InAlBSb3 (Imm2, orthorhombic), (010) surface plane, 6.2 Å thick film by HISS -> theoretical bandgap 0.0 eV
RbHgTlCl6 (P312, trigonal) by HSE -> theoretical bandgap 3.3 eV
VRh (P4/mmm, tetragonal) by HISS -> theoretical bandgap 0.0 eV
MnIr2Ga4 (C2/m, monoclinic) by HISS -> theoretical bandgap 0.0 eV